Boron at a substitutional site neighboring tellurium at a substitutional site in diamond cubic Si (Fd-3m) (charge +1, C3v symmetry) was studied in HSE06 at r2SCAN's lattice, where its average B–Si bond length (3 bonds of the defect B, 64-site supercell, single k-point) equals 2.086 angstrom.